Relaxed structures from a DFT study of Ru on Si's site at the Lomer edge dislocation in Si (Fd-3m)

They can include metastable forms and reference structures, such as a clean host or a free molecule. Learned potentials proposed many of the starting structures, and made any amorphous part.

The defect in the dipole's cell (RuSi559), relaxed in r2SCAN:
560
Lattice="19.118 -19.3038 -1.9265 19.1181 19.3038 1.9234 0 0 15.3992" pbc="T T T"
Si 19.19 -17.249 -0.002
Si 21.208 -15.867 -0.003
Si 17.379 -15.843 -0.002
Si 15.886 -11.679 -0.002
Si 19.621 -11.741 -0.003
Si 23.464 -11.735 -0.003
Si 12.109 -11.57 -0.011
Si 25.446 -10.372 -0.003
Si 10.196 -10.279 0.003
Si 14.035 -10.303 -0.007
Si 17.778 -10.318 -0.002
Si 21.546 -10.347 -0.003
Si 8.272 -6.466 0
Si 12.115 -6.467 -0.001
Si 15.825 -6.308 -0.002
Si 19.533 -6.191 -0.001
Si 23.398 -6.168 -0.002
Si 27.353 -6.042 -0.002
Si 31.277 -6.044 -0.002
Si 10.194 -5.234 0
Si 6.489 -5.017 0
Si 13.899 -5.019 -0.001
Si 17.58 -4.814 -0.002
Si 21.399 -4.803 -0.003
Si 25.292 -4.744 -0.002
Si 33.336 -4.743 -0.002
Si 29.317 -4.583 -0.001
Si 9.004 -1.24 -0.001
Si 11.387 -1.241 -0.001
Si 5.406 -0.762 -0.001
Si 14.984 -0.761 -0.003
Si 1.532 -0.706 -0.001
Si 18.863 -0.7 -0.006
Si 35.891 -0.665 -0.004
Si 22.742 -0.625 -0.038
Si 26.679 -0.6 0.027
Si 31.946 -0.546 -0.004
Si 18.843 -18.592 1.923
Si 17.572 -14.486 1.923
Si 21.389 -14.496 1.923
Si 19.525 -13.107 1.923
Si 23.391 -13.137 1.922
Si 15.82 -12.992 1.923
Si 10.195 -9.002 1.928
Si 14.043 -9.015 1.919
Si 17.781 -8.982 1.924
Si 21.549 -8.956 1.922
Si 25.448 -8.937 1.923
Si 29.313 -8.933 1.923
Si 8.26 -7.741 1.925
Si 12.127 -7.74 1.925
Si 15.888 -7.625 1.921
Si 19.627 -7.559 1.923
Si 23.468 -7.571 1.922
Si 27.376 -7.489 1.923
Si 10.195 -3.988 1.924
Si 6.583 -3.716 1.924
Si 13.809 -3.716 1.923
Si 17.396 -3.456 1.921
Si 21.234 -3.414 1.909
Si 25.172 -3.348 1.925
Si 33.461 -3.344 1.922
Si 29.325 -3.132 1.933
Si 8.507 -2.473 1.924
Si 11.885 -2.474 1.924
Si 4.984 -2.095 1.925
Si 15.408 -2.094 1.922
Si 19.207 -2.046 1.918
Si 23.085 -1.994 1.905
Si 35.563 -2.019 1.922
Si 27.086 -1.931 1.942
Si 31.564 -1.898 1.924
Si 7.937 1.897 1.924
Si 12.453 1.896 1.923
Si 3.932 2.023 1.924
Si 16.458 2.022 1.922
Si 20.317 2.055 1.918
Si 24.101 2.091 1.896
Si 34.51 2.099 1.921
Si 27.614 2.47 1.925
Si 30.989 2.478 1.919
Si 10.194 3.11 1.924
Si 6.04 3.343 1.924
Si 14.349 3.341 1.923
Si 18.299 3.437 1.921
Si 22.125 3.462 1.911
Si 25.696 3.715 1.932
Si 32.912 3.721 1.92
Si 29.297 3.989 1.922
Si 8.256 7.481 1.924
Si 12.133 7.479 1.924
Si 16.041 7.567 1.924
Si 19.885 7.558 1.92
Si 23.606 7.635 1.93
Si 27.379 7.77 1.938
Si 10.195 8.922 1.924
Si 14.06 8.93 1.924
Si 17.96 8.953 1.923
Si 21.717 8.993 1.926
Si 25.45 9.021 1.925
Si 23.679 13 1.924
Si 16.111 13.134 1.924
Si 19.974 13.112 1.924
Si 18.109 14.499 1.924
Si 21.925 14.492 1.924
Si 19.193 -17.248 3.848
Si 21.21 -15.866 3.848
Si 17.383 -15.842 3.848
Si 15.889 -11.679 3.85
Si 19.623 -11.74 3.848
Si 23.465 -11.734 3.848
Si 12.121 -11.557 3.849
Si 25.447 -10.372 3.848
Si 10.192 -10.288 3.849
Si 14.044 -10.293 3.849
Si 17.78 -10.316 3.85
Si 21.547 -10.347 3.847
Si 8.273 -6.465 3.849
Si 12.118 -6.464 3.849
Si 15.825 -6.311 3.848
Si 19.537 -6.183 3.843
Si 23.396 -6.168 3.847
Si 27.352 -6.042 3.848
Si 10.195 -5.233 3.849
Si 6.49 -5.016 3.849
Si 13.902 -5.017 3.848
Si 17.579 -4.815 3.846
Si 21.405 -4.791 3.84
Si 25.289 -4.746 3.849
Si 33.336 -4.743 3.847
Si 9.005 -1.24 3.849
Si 11.387 -1.241 3.849
Si 5.408 -0.762 3.849
Si 14.982 -0.763 3.848
Si 1.535 -0.707 3.849
Si 18.856 -0.707 3.847
Si 22.731 -0.661 3.842
Si 35.898 -0.666 3.847
Si 26.671 -0.557 3.847
Si 31.957 -0.546 3.847
Si 7.544 0.547 3.849
Si 12.846 0.546 3.849
Si 3.599 0.67 3.849
Si 16.791 0.67 3.847
Si 20.665 0.714 3.845
Si 24.542 0.766 3.841
Si 34.09 0.766 3.847
Si 28.118 1.239 3.849
Si 30.499 1.245 3.847
Si 10.194 4.57 3.849
Si 6.166 4.74 3.849
Si 14.222 4.738 3.849
Si 18.117 4.805 3.847
Si 21.933 4.811 3.843
Si 25.606 5.026 3.849
Si 33.01 5.024 3.846
Si 29.306 5.236 3.847
Si 8.23 6.033 3.849
Si 12.158 6.032 3.849
Si 16.115 6.164 3.848
Si 19.982 6.193 3.847
Si 23.678 6.313 3.847
Si 27.389 6.476 3.849
Si 31.226 6.471 3.846
Si 17.958 10.344 3.848
Si 14.06 10.364 3.849
Si 16.038 11.731 3.849
Si 19.875 11.745 3.85
Si 23.61 11.689 3.849
Si 12.134 11.813 3.85
Si 22.114 15.849 3.848
Si 18.287 15.871 3.848
Si 20.304 17.254 3.848
Si 31.28 -6.047 3.851
Si 29.321 -4.589 3.853
Si 21.721 10.327 3.851
Si 25.453 10.302 3.851
Si 18.843 -18.592 5.773
Si 17.572 -14.486 5.773
Si 21.389 -14.496 5.773
Si 19.525 -13.107 5.773
Si 23.391 -13.137 5.772
Si 15.819 -12.992 5.774
Si 10.195 -9.002 5.77
Si 14.044 -9.013 5.778
Si 17.785 -8.975 5.773
Si 21.548 -8.955 5.773
Si 25.447 -8.937 5.772
Si 29.314 -8.933 5.772
Si 8.261 -7.741 5.773
Si 12.128 -7.739 5.773
Si 15.889 -7.623 5.776
Si 23.467 -7.571 5.773
Si 19.632 -7.55 5.773
Si 27.376 -7.49 5.772
Si 10.195 -3.988 5.774
Si 6.583 -3.716 5.774
Si 13.808 -3.717 5.774
Si 17.393 -3.458 5.772
Si 21.223 -3.428 5.772
Si 25.167 -3.346 5.772
Si 33.462 -3.344 5.772
Si 29.317 -3.121 5.772
Si 8.506 -2.473 5.774
Si 11.885 -2.475 5.774
Si 4.984 -2.095 5.774
Si 15.406 -2.095 5.773
Si 19.203 -2.05 5.773
Si 23.067 -2.015 5.773
Si 35.565 -2.019 5.772
Si 27.063 -1.902 5.772
Si 31.565 -1.898 5.772
Si 7.937 1.897 5.774
Si 12.452 1.895 5.774
Si 3.934 2.023 5.774
Si 16.457 2.021 5.773
Si 20.315 2.053 5.773
Si 24.111 2.099 5.773
Si 34.515 2.1 5.771
Si 27.619 2.475 5.772
Si 30.998 2.478 5.772
Si 10.194 3.109 5.774
Si 6.041 3.343 5.774
Si 14.348 3.341 5.774
Si 18.297 3.437 5.774
Si 22.123 3.46 5.773
Si 25.702 3.726 5.773
Si 32.919 3.724 5.772
Si 29.306 3.99 5.772
Si 8.256 7.48 5.774
Si 12.133 7.479 5.774
Si 16.041 7.566 5.774
Si 19.883 7.56 5.773
Si 23.611 7.625 5.773
Si 27.378 7.752 5.773
Si 10.195 8.921 5.774
Si 14.061 8.928 5.773
Si 17.958 8.954 5.774
Si 21.722 8.987 5.773
Si 25.453 9.014 5.773
Si 23.679 13.002 5.772
Si 16.111 13.135 5.773
Si 19.973 13.114 5.773
Si 18.108 14.5 5.773
Si 21.924 14.493 5.773
Si 19.19 -17.249 7.699
Si 21.208 -15.867 7.698
Si 17.379 -15.843 7.698
Si 15.887 -11.678 7.698
Si 19.621 -11.741 7.698
Si 23.464 -11.735 7.697
Si 12.109 -11.57 7.708
Si 25.446 -10.372 7.697
Si 10.196 -10.279 7.695
Si 14.035 -10.302 7.704
Si 17.778 -10.316 7.697
Si 21.546 -10.347 7.698
Si 8.273 -6.466 7.698
Si 12.116 -6.466 7.698
Si 15.827 -6.307 7.699
Si 19.538 -6.183 7.702
Si 23.397 -6.168 7.697
Si 27.352 -6.042 7.696
Si 31.28 -6.047 7.694
Si 10.194 -5.233 7.699
Si 6.49 -5.017 7.699
Si 13.9 -5.018 7.699
Si 17.581 -4.811 7.7
Si 21.406 -4.791 7.705
Si 25.29 -4.745 7.696
Si 33.336 -4.743 7.697
Si 29.321 -4.588 7.692
Si 9.005 -1.24 7.699
Si 11.387 -1.241 7.699
Si 5.408 -0.762 7.7
Si 14.982 -0.762 7.699
Si 1.535 -0.707 7.7
Si 18.856 -0.708 7.699
Si 22.731 -0.661 7.703
Si 35.898 -0.666 7.697
Si 26.671 -0.557 7.698
Si 31.957 -0.546 7.697
Si 7.544 0.547 7.699
Si 12.846 0.546 7.699
Si 3.599 0.67 7.699
Si 16.791 0.67 7.699
Si 20.665 0.714 7.701
Si 24.542 0.766 7.704
Si 34.09 0.766 7.696
Si 28.118 1.239 7.695
Si 30.5 1.244 7.698
Si 10.194 4.57 7.699
Si 6.166 4.74 7.699
Si 14.222 4.738 7.699
Si 18.117 4.805 7.7
Si 21.933 4.811 7.703
Si 25.606 5.026 7.696
Si 33.009 5.023 7.699
Si 29.305 5.236 7.698
Si 8.23 6.033 7.699
Si 12.158 6.031 7.699
Si 16.115 6.165 7.699
Si 19.982 6.193 7.7
Si 23.678 6.313 7.698
Si 27.389 6.476 7.697
Si 31.225 6.471 7.698
Si 17.957 10.345 7.699
Si 21.721 10.327 7.695
Si 25.453 10.303 7.695
Si 14.062 10.361 7.699
Si 16.039 11.731 7.699
Si 19.875 11.746 7.697
Si 23.61 11.689 7.696
Si 12.137 11.808 7.699
Si 22.115 15.848 7.698
Si 18.288 15.87 7.698
Si 20.305 17.254 7.698
Si 18.837 -18.593 9.623
Si 17.565 -14.487 9.624
Si 21.385 -14.496 9.623
Si 19.52 -13.109 9.623
Si 23.389 -13.137 9.622
Si 15.814 -12.991 9.624
Si 10.193 -9.004 9.623
Si 14.045 -9.01 9.624
Si 17.781 -8.98 9.622
Si 21.549 -8.955 9.622
Si 25.448 -8.937 9.622
Si 29.313 -8.932 9.622
Si 8.26 -7.74 9.623
Si 12.125 -7.741 9.624
Si 15.89 -7.622 9.623
Si 19.627 -7.559 9.622
Si 23.468 -7.571 9.622
Si 27.377 -7.489 9.622
Si 10.195 -3.988 9.624
Si 6.583 -3.716 9.624
Si 13.809 -3.716 9.624
Si 17.397 -3.454 9.625
Si 21.234 -3.414 9.636
Si 25.172 -3.348 9.62
Si 33.461 -3.344 9.622
Si 29.326 -3.132 9.612
Si 8.506 -2.473 9.623
Si 11.885 -2.474 9.624
Si 4.984 -2.095 9.624
Si 15.408 -2.094 9.624
Si 19.207 -2.045 9.629
Si 23.085 -1.993 9.641
Si 35.564 -2.02 9.622
Si 27.086 -1.93 9.602
Si 31.564 -1.899 9.62
Si 7.937 1.897 9.624
Si 12.453 1.896 9.624
Si 3.932 2.023 9.624
Si 16.458 2.022 9.625
Si 20.317 2.055 9.628
Si 24.101 2.091 9.65
Si 34.51 2.099 9.622
Si 27.614 2.469 9.619
Si 30.989 2.477 9.626
Si 10.195 3.109 9.624
Si 6.04 3.343 9.624
Si 14.349 3.341 9.624
Si 18.299 3.437 9.626
Si 22.126 3.462 9.635
Si 25.696 3.715 9.613
Si 32.912 3.721 9.624
Si 29.297 3.989 9.623
Si 8.256 7.48 9.624
Si 12.133 7.479 9.624
Si 16.042 7.566 9.624
Si 19.885 7.558 9.626
Si 23.605 7.636 9.616
Si 27.379 7.77 9.607
Si 10.195 8.921 9.624
Si 14.061 8.928 9.624
Si 17.959 8.953 9.624
Si 21.717 8.994 9.619
Si 25.45 9.021 9.62
Si 23.679 13.001 9.622
Si 16.111 13.135 9.624
Si 19.974 13.112 9.623
Si 18.109 14.499 9.623
Si 21.925 14.492 9.623
Si 19.172 -17.247 11.548
Si 21.198 -15.867 11.547
Si 17.355 -15.843 11.547
Si 15.888 -11.678 11.548
Si 19.621 -11.74 11.547
Si 23.465 -11.734 11.547
Si 12.115 -11.56 11.548
Si 25.447 -10.372 11.547
Si 10.191 -10.284 11.549
Si 14.041 -10.296 11.548
Si 17.779 -10.317 11.548
Si 21.547 -10.347 11.547
Si 8.272 -6.466 11.549
Si 12.115 -6.466 11.548
Si 15.825 -6.308 11.548
Si 19.533 -6.19 11.546
Si 23.398 -6.167 11.547
Si 27.353 -6.042 11.546
Si 31.277 -6.044 11.546
Si 10.194 -5.234 11.549
Si 6.489 -5.017 11.549
Si 13.899 -5.018 11.549
Si 17.579 -4.814 11.548
Si 21.399 -4.803 11.548
Si 25.292 -4.744 11.547
Si 33.336 -4.743 11.547
Si 29.318 -4.583 11.545
Si 9.004 -1.24 11.548
Si 11.387 -1.241 11.549
Si 5.406 -0.762 11.55
Si 14.985 -0.761 11.549
Si 1.532 -0.707 11.55
Si 35.892 -0.666 11.547
Si 26.68 -0.6 11.518
Si 31.946 -0.546 11.548
Si 7.543 0.546 11.549
Si 12.848 0.546 11.549
Si 3.597 0.669 11.549
Si 16.795 0.67 11.55
Si 34.079 0.763 11.545
Si 28.106 1.208 11.526
Si 30.482 1.242 11.549
Si 10.195 4.571 11.549
Si 6.165 4.74 11.549
Si 14.225 4.739 11.549
Si 33.002 5.024 11.548
Si 25.6 5.077 11.492
Si 8.23 6.033 11.549
Si 12.159 6.032 11.549
Si 16.117 6.165 11.549
Si 23.654 6.327 11.542
Si 27.395 6.507 11.535
Si 17.957 10.346 11.548
Si 21.722 10.326 11.547
Si 25.454 10.303 11.546
Si 14.06 10.364 11.548
Si 16.038 11.732 11.548
Si 19.877 11.745 11.548
Si 23.61 11.689 11.547
Si 12.134 11.813 11.548
Si 22.115 15.848 11.548
Si 18.288 15.87 11.549
Si 20.304 17.253 11.548
Si 18.863 -0.699 11.553
Si 22.742 -0.624 11.584
Si 20.673 0.725 11.56
Si 24.598 0.771 11.593
Si 18.121 4.809 11.551
Si 21.939 4.793 11.576
Si 29.275 5.215 11.561
Si 19.99 6.189 11.552
Si 31.204 6.452 11.56
Si 18.837 -18.592 13.473
Si 17.565 -14.487 13.471
Si 21.385 -14.496 13.472
Si 19.52 -13.109 13.471
Si 23.389 -13.137 13.471
Si 15.813 -12.992 13.472
Si 10.193 -9.004 13.474
Si 14.045 -9.01 13.472
Si 17.782 -8.98 13.473
Si 21.549 -8.955 13.472
Si 25.448 -8.937 13.472
Si 29.313 -8.932 13.472
Si 8.26 -7.74 13.474
Si 12.125 -7.741 13.473
Si 15.89 -7.623 13.473
Si 19.628 -7.558 13.472
Si 23.469 -7.57 13.472
Si 27.377 -7.488 13.472
Si 10.194 -3.989 13.474
Si 6.583 -3.716 13.474
Si 13.808 -3.717 13.473
Si 17.394 -3.456 13.472
Si 21.223 -3.432 13.472
Si 25.174 -3.346 13.472
Si 33.459 -3.345 13.472
Si 29.316 -3.125 13.472
Si 8.506 -2.473 13.473
Si 11.884 -2.475 13.474
Si 4.983 -2.095 13.474
Si 15.406 -2.096 13.473
Si 19.205 -2.05 13.473
Si 23.067 -2.022 13.473
Si 35.563 -2.021 13.471
Si 27.078 -1.911 13.472
Si 31.561 -1.901 13.472
Si 7.936 1.897 13.473
Si 12.458 1.896 13.473
Si 3.925 2.023 13.474
Si 16.476 2.027 13.473
Si 20.373 2.089 13.473
Ru 24.325 2.122 13.472
Si 34.472 2.102 13.471
Si 27.456 2.335 13.472
Si 30.918 2.498 13.472
Si 10.196 3.11 13.473
Si 6.037 3.343 13.473
Si 14.359 3.341 13.474
Si 18.323 3.442 13.473
Si 22.28 3.393 13.473
Si 32.866 3.726 13.471
Si 25.686 3.875 13.472
Si 29.143 3.938 13.472
Si 8.256 7.481 13.473
Si 12.133 7.48 13.473
Si 16.041 7.568 13.473
Si 19.883 7.56 13.473
Si 23.61 7.633 13.472
Si 27.373 7.762 13.472
Si 10.195 8.922 13.473
Si 14.06 8.93 13.473
Si 17.959 8.954 13.473
Si 21.72 8.991 13.472
Si 25.45 9.022 13.472
Si 23.679 13 13.472
Si 16.111 13.134 13.473
Si 19.974 13.112 13.473
Si 18.109 14.499 13.473
Si 21.925 14.492 13.473
Si 7.543 0.547 15.398
Si 12.848 0.546 15.398
Si 3.597 0.67 15.399
Si 16.795 0.67 15.396
Si 20.673 0.724 15.385
Si 24.597 0.771 15.352
Si 34.079 0.764 15.397
Si 28.106 1.208 15.417
Si 30.482 1.242 15.395
Si 10.195 4.571 15.398
Si 6.165 4.74 15.398
Si 14.225 4.739 15.398
Si 18.121 4.809 15.396
Si 21.939 4.793 15.37
Si 33.002 5.024 15.395
Si 29.275 5.215 15.382
Si 8.23 6.033 15.398
Si 12.159 6.032 15.398
Si 16.117 6.166 15.398
Si 19.991 6.188 15.393
Si 23.653 6.327 15.403
Si 27.395 6.507 15.41
Si 31.204 6.452 15.383
Si 17.957 10.345 15.398
Si 21.722 10.326 15.398
Si 25.454 10.303 15.399
Si 14.06 10.365 15.398
Si 16.038 11.731 15.398
Si 19.877 11.745 15.398
Si 23.61 11.689 15.398
Si 12.133 11.814 15.398
Si 22.114 15.847 15.398
Si 18.287 15.869 15.398
Si 20.303 17.253 15.398
Si 25.6 5.077 15.453
